compound & symmetry & theory & net magnetic moment μ [Bohr magnetons per atom] \\
\hline
monoclinic K$_2$Ag$_4$In$_3$ & C2/m & DFT-r2SCAN & 0.00 \\